bilayer nickelate La₃Ni₂O₆, (101)-oriented surface, outermost layer NiO, subsurface O; r²SCAN; local magnetic moment of the topmost Ni atoms 1.11 μ_B
MnPd7 (space group Cmmm), (110) surface, ending in half a plane of Pd over Pd, Pd, Pd and Mn; r²SCAN; local magnetic moment of the topmost Pd atoms 0.23 μ_B; local magnetic moment of the topmost Mn atoms 4.16 μ_B
Ba1 Co1 S2 (space group P1̄, No. 2), (010)-oriented surface, outermost layer S, subsurface Ba; r²SCAN; local magnetic moment of the topmost Co atoms 2.22 μ_B
Co1 Si1 Ti1 (space group Pnma, No. 62), (001)-oriented surface, outermost layer Co, subsurface Si; r²SCAN; local magnetic moment of the topmost Co atoms 1.70 μ_B
Cs1 Eu1 S2 (space group R3̄m, No. 166), (101̄1)-oriented surface, outermost layer a half-occupied layer of Cs, subsurface S; r2SCAN+rVV10; local magnetic moment of the topmost Eu atoms 6.33 μ_B
Ba1 Co1 O6 Te1 (space group C2, No. 5), (001)-oriented surface, outermost layer a half-occupied layer of Ba, subsurface 3 O; r2SCAN+U; local magnetic moment of the topmost Co atoms 0.90 μ_B
Au4 Cd2 Ce1 (space group I4/mmm, No. 139), (100)-oriented surface, outermost layer a half-occupied layer of CeCd₂, subsurface 2 Au; r²SCAN; local magnetic moment of the topmost Ce atoms 1.14 μ_B
calcite-type CrBO₃, (011̄8)-oriented surface, outermost layer O, subsurface CrBO; r2SCAN+U; local magnetic moment of the topmost Cr atoms 2.33 μ_B
Ag1 C2 Ni1 O6 (space group C2/c, No. 15), (111̄)-oriented surface, outermost layer 2 O, subsurface C; r2SCAN+U; local magnetic moment of the topmost Ni atoms 1.67 μ_B; local magnetic moment of the topmost Ag atoms 0.38 μ_B
Cu1 Gd2 Rb1 Se4 (space group Cmcm, No. 63), (100)-oriented surface, outermost layer Cu1 Gd2 Rb1 Se4, subsurface Cu1 Gd2 Rb1 Se4; r2SCAN+rVV10; local magnetic moment of the topmost Gd atoms 6.98 μ_B
LaCuMnSe3 (space group P21/m), (101) surface, ending in Se over Mn; r²SCAN; local magnetic moment of the topmost Mn atoms 4.10 μ_B
Au1 F6 Fe1 (space group R3̄, No. 148), (112̄0)-oriented surface, outermost layer F, subsurface F and F; r2SCAN+U; local magnetic moment of the topmost Au atoms 0.02 μ_B; local magnetic moment of the topmost Fe atoms 3.79 μ_B
Co1 F4 Li1 (space group P2₁/c, No. 14), (001)-oriented surface, outermost layer F, subsurface F and LiCo; r2SCAN+U; local magnetic moment of the topmost Co atoms 3.00 μ_B
Au1 Mn1 Sn1 (space group F4̄3m, No. 216), (110)-oriented surface, outermost layer Au1 Mn1 Sn1, subsurface Au1 Mn1 Sn1; r²SCAN; local magnetic moment of the topmost Mn atoms 4.33 μ_B
Mg1 Ni1 O2 (space group I4₁/amd, No. 141), (101)-oriented surface, outermost layer MgO, subsurface NiO; r2SCAN+U; local magnetic moment of the topmost Ni atoms 1.60 μ_B
NiF3 (space group R-3), (10-11) surface, ending in half a plane of Ni over F; r2SCAN+U (remark: The electron affinity lies outside the usual range, so it may be wrong); local magnetic moment of the topmost Ni atoms 1.73 μ_B